{"formula": "orthorhombic CsCuMn3S4", "sg": "Ima2", "xc": "PBE", "total magnetic moment per atom [Bohr magnetons per atom]": 0.00}